DFT results

| crystal | space group | method | heat of formation [eV atom⁻¹] |
|---|---|---|---|
| Mn2Co4InSn | R-3m | DFT (r2SCAN) | -0.05 |
| Al<sub>4</sub>Mg<sub>2</sub>Ca<sub>3</sub>Si<sub>4</sub>P<sub>2</sub> | #12 | revTPSS | -0.51 |
| SnTiCl<sub>6</sub> | #148 | r2SCAN+rVV10 | -1.60 |
| ZrNaCs<sub>2</sub>TeI<sub>5</sub> | #79 | r2SCAN+rVV10 | -1.40 |
| LiIn2GaF6 | Fm-3m | DFT (r2SCAN) | -2.50 |
| MnNiZn | Cmcm | DFT (r2SCAN) | -0.22 |
| Al<sub>2</sub>VScB<sub>8</sub> | #183 | DFT (r2SCAN) | -0.45 |
| TiZnRbOF<sub>5</sub> | #74 | PBE0 | -3.05 |
| Sr18NiTi6Si2O36 | Fmmm | DFT (r2SCAN) | -3.15 |
| AuPtBi<sub>2</sub>O<sub>7</sub> | #74 | DFT (r2SCAN) | -0.74 |
| LiC5 | Cmmm | DFT (r2SCAN) | 0.00 |
| NbCrO<sub>4</sub> | #2 | HSEsol | -2.66 |
| In2Ga2Hf5O16 | C2/m | DFT (r2SCAN) | -3.03 |
| SnAs<sub>2</sub>Te<sub>4</sub> | #166 | r2SCAN+rVV10 | -0.06 |
| Ca4SnTe5 | P4/nmm | r2SCAN+rVV10 | -1.59 |
| LuHfRhIr | F-43m | DFT-LDA | -0.91 |